Simulation summary

| Compound | Case | Method | Remark | Result |
|---|---|---|---|---|
| gaseous NCCHO | at 10 Pa with 100 Pa N2 as the bath gas | unimolecular rate theory on r2SCAN-D4//PBE0-D3(BJ) | the same calculation in ωB97M-V missed its lab check on main-group rates; faster routes may be missing | log10 of the total one-step unimolecular decomposition rate in s⁻¹ (100 °C) -23.0; log10 of the total one-step unimolecular decomposition rate in s⁻¹ (200 °C) -15.5; log10 of the total one-step unimolecular decomposition rate in s⁻¹ (300 °C) -10.7; log10 of the total one-step unimolecular decomposition rate in s⁻¹ (400 °C) -7.3; temperature at which the total one-step unimolecular decomposition rate reaches 0.01 s⁻¹ 670 °C |
| gaseous HCHO | at 10 Pa with 100 Pa N2 as the bath gas | unimolecular rate theory on PBE0-D3(BJ) | the same calculation in ωB97M-V missed its lab check on main-group rates | log10 of the total one-step unimolecular decomposition rate in s⁻¹ (100 °C) -36.6; log10 of the total one-step unimolecular decomposition rate in s⁻¹ (200 °C) -26.6; log10 of the total one-step unimolecular decomposition rate in s⁻¹ (300 °C) -20.1; log10 of the total one-step unimolecular decomposition rate in s⁻¹ (400 °C) -15.5 |
| gaseous SiCl3OH | 10 Pa in 100 Pa of N2 | unimolecular rate theory on CCSD(T)//PBE0-D3(BJ) | the same calculation in ωB97M-V missed its lab check on main-group rates | log10 of the total one-step unimolecular decomposition rate in s⁻¹ (100 °C) -22.5; log10 of the total one-step unimolecular decomposition rate in s⁻¹ (200 °C) -15.0; log10 of the total one-step unimolecular decomposition rate in s⁻¹ (300 °C) -10.1; log10 of the total one-step unimolecular decomposition rate in s⁻¹ (400 °C) -6.7; temperature at which the total one-step unimolecular decomposition rate reaches 0.01 s⁻¹ 610 °C |
| gaseous SiH3OH | at 10 Pa with 100 Pa N2 as the bath gas | unimolecular rate theory on r2SCAN-D4//PBE0-D3(BJ) | the same calculation in ωB97M-V missed its lab check on main-group rates | log10 of the total one-step unimolecular decomposition rate in s⁻¹ (100 °C) -22.0; log10 of the total one-step unimolecular decomposition rate in s⁻¹ (200 °C) -14.5; log10 of the total one-step unimolecular decomposition rate in s⁻¹ (300 °C) -9.7; log10 of the total one-step unimolecular decomposition rate in s⁻¹ (400 °C) -6.3; temperature at which the total one-step unimolecular decomposition rate reaches 0.01 s⁻¹ 595 °C |
| gaseous SiH(CH3)3 | 10 Pa in 100 Pa of N2 | unimolecular rate theory on PBE0-D3(BJ) | the same calculation in ωB97M-V missed its lab check on main-group rates | log10 of the total one-step unimolecular decomposition rate in s⁻¹ (100 °C) -29.1; log10 of the total one-step unimolecular decomposition rate in s⁻¹ (200 °C) -20.0; log10 of the total one-step unimolecular decomposition rate in s⁻¹ (300 °C) -14.0; log10 of the total one-step unimolecular decomposition rate in s⁻¹ (400 °C) -9.5; temperature at which the total one-step unimolecular decomposition rate reaches 0.01 s⁻¹ 650 °C |
| gaseous Zn(iPr-amd)(C2H5) | 10 Pa in 100 Pa of N2, iPr-amd: N,N'-diisopropylacetamidinate | unimolecular rate theory on PBE0-D3(BJ) | the same calculation in ωB97M-V missed its lab check on main-group rates; faster routes may be missing | log10 of the total one-step unimolecular decomposition rate in s⁻¹ (100 °C) -14.1; log10 of the total one-step unimolecular decomposition rate in s⁻¹ (200 °C) -8.4; log10 of the total one-step unimolecular decomposition rate in s⁻¹ (300 °C) -4.5; log10 of the total one-step unimolecular decomposition rate in s⁻¹ (400 °C) -1.2; temperature at which the total one-step unimolecular decomposition rate reaches 0.01 s⁻¹ 375 °C |
| gaseous Al(CH3CH(CH2)CH3)2(MeCp) | at 10 Pa with 100 Pa N2 as the bath gas | unimolecular rate theory on r2SCAN-D4//PBE0-D3(BJ) | the same calculation in ωB97M-V missed its lab check on main-group rates | log10 of the total one-step unimolecular decomposition rate in s⁻¹ (100 °C) -4.1; log10 of the total one-step unimolecular decomposition rate in s⁻¹ (200 °C) -0.5; log10 of the total one-step unimolecular decomposition rate in s⁻¹ (300 °C) 1.9; log10 of the total one-step unimolecular decomposition rate in s⁻¹ (400 °C) 3.6; temperature at which the total one-step unimolecular decomposition rate reaches 0.01 s⁻¹ 155 °C |
| gaseous Al(CH3CH(CH2)CH3)2Br | 10 Pa in 100 Pa of N2 | unimolecular rate theory on ωB97M-V//PBE0-D3(BJ) | this method missed its lab check on main-group rates | log10 of the total one-step unimolecular decomposition rate in s⁻¹ (100 °C) -3.3; log10 of the total one-step unimolecular decomposition rate in s⁻¹ (200 °C) 0.2; log10 of the total one-step unimolecular decomposition rate in s⁻¹ (300 °C) 2.4; log10 of the total one-step unimolecular decomposition rate in s⁻¹ (400 °C) 4.0; temperature at which the total one-step unimolecular decomposition rate reaches 0.01 s⁻¹ 130 °C |
| gaseous SiH3N(CH3)2 | 10 Pa in 100 Pa of N2 | unimolecular rate theory on ωB97M-V//PBE0-D3(BJ) | this method missed its lab check on main-group rates | log10 of the total one-step unimolecular decomposition rate in s⁻¹ (100 °C) -22.4; log10 of the total one-step unimolecular decomposition rate in s⁻¹ (200 °C) -14.8; log10 of the total one-step unimolecular decomposition rate in s⁻¹ (300 °C) -9.8; log10 of the total one-step unimolecular decomposition rate in s⁻¹ (400 °C) -6.3; temperature at which the total one-step unimolecular decomposition rate reaches 0.01 s⁻¹ 575 °C |
| gaseous HCOOH | at 10 Pa with 100 Pa N2 as the bath gas | unimolecular rate theory on ωB97M(2)//PBE0-D3(BJ) | the same calculation in ωB97M-V missed its lab check on main-group rates | log10 of the total one-step unimolecular decomposition rate in s⁻¹ (100 °C) -26.4; log10 of the total one-step unimolecular decomposition rate in s⁻¹ (200 °C) -18.3; log10 of the total one-step unimolecular decomposition rate in s⁻¹ (300 °C) -13.0; log10 of the total one-step unimolecular decomposition rate in s⁻¹ (400 °C) -9.3; temperature at which the total one-step unimolecular decomposition rate reaches 0.01 s⁻¹ 765 °C |
| gaseous BHBr2 | at 10 Pa with 100 Pa N2 as the bath gas | unimolecular rate theory on r2SCAN-D4//PBE0-D3(BJ) | the same calculation in ωB97M-V missed its lab check on main-group rates | log10 of the total one-step unimolecular decomposition rate in s⁻¹ (100 °C) -37.5; log10 of the total one-step unimolecular decomposition rate in s⁻¹ (200 °C) -27.1; log10 of the total one-step unimolecular decomposition rate in s⁻¹ (300 °C) -20.4; log10 of the total one-step unimolecular decomposition rate in s⁻¹ (400 °C) -15.7 |
| gaseous Si2Cl6 | at 10 Pa with 100 Pa N2 as the bath gas | unimolecular rate theory on ωB97M-V//PBE0-D3(BJ) | this method missed its lab check on main-group rates | log10 of the total one-step unimolecular decomposition rate in s⁻¹ (100 °C) -12.8; log10 of the total one-step unimolecular decomposition rate in s⁻¹ (200 °C) -7.2; log10 of the total one-step unimolecular decomposition rate in s⁻¹ (300 °C) -3.5; log10 of the total one-step unimolecular decomposition rate in s⁻¹ (400 °C) -1.0; temperature at which the total one-step unimolecular decomposition rate reaches 0.01 s⁻¹ 355 °C |
| gaseous CH3CH(CH3)OH | at 10 Pa with 100 Pa N2 as the bath gas | unimolecular rate theory on ωB97M(2)//PBE0-D3(BJ) | the same calculation in ωB97M-V missed its lab check on main-group rates | log10 of the total one-step unimolecular decomposition rate in s⁻¹ (100 °C) -24.7; log10 of the total one-step unimolecular decomposition rate in s⁻¹ (200 °C) -16.6; log10 of the total one-step unimolecular decomposition rate in s⁻¹ (300 °C) -11.3; log10 of the total one-step unimolecular decomposition rate in s⁻¹ (400 °C) -7.6; temperature at which the total one-step unimolecular decomposition rate reaches 0.01 s⁻¹ 620 °C |
| gaseous Cu(dmap)2 | 10 Pa in 100 Pa of N2, dmap: 1-dimethylamino-2-propoxide | unimolecular rate theory on PBE0-D3(BJ) | the same calculation in ωB97M-V missed its lab check on main-group rates | log10 of the total one-step unimolecular decomposition rate in s⁻¹ (100 °C) -6.8; log10 of the total one-step unimolecular decomposition rate in s⁻¹ (200 °C) -2.4; log10 of the total one-step unimolecular decomposition rate in s⁻¹ (300 °C) 0.4; log10 of the total one-step unimolecular decomposition rate in s⁻¹ (400 °C) 2.4; temperature at which the total one-step unimolecular decomposition rate reaches 0.01 s⁻¹ 215 °C |
| gaseous Al(C2H5)2(CH3) | 10 Pa in 100 Pa of N2 | unimolecular rate theory on r2SCAN-D4//PBE0-D3(BJ) | the same calculation in ωB97M-V missed its lab check on main-group rates | log10 of the total one-step unimolecular decomposition rate in s⁻¹ (100 °C) -3.3; log10 of the total one-step unimolecular decomposition rate in s⁻¹ (200 °C) 0.1; log10 of the total one-step unimolecular decomposition rate in s⁻¹ (300 °C) 2.3; log10 of the total one-step unimolecular decomposition rate in s⁻¹ (400 °C) 3.9; temperature at which the total one-step unimolecular decomposition rate reaches 0.01 s⁻¹ 135 °C |
| gaseous Al(C2H5)2(EtCp) | at 10 Pa with 100 Pa N2 as the bath gas | unimolecular rate theory on ωB97M-V//PBE0-D3(BJ) | this method missed its lab check on main-group rates | log10 of the total one-step unimolecular decomposition rate in s⁻¹ (100 °C) -10.4; log10 of the total one-step unimolecular decomposition rate in s⁻¹ (200 °C) -5.4; log10 of the total one-step unimolecular decomposition rate in s⁻¹ (300 °C) -2.2; log10 of the total one-step unimolecular decomposition rate in s⁻¹ (400 °C) 0.2; temperature at which the total one-step unimolecular decomposition rate reaches 0.01 s⁻¹ 305 °C |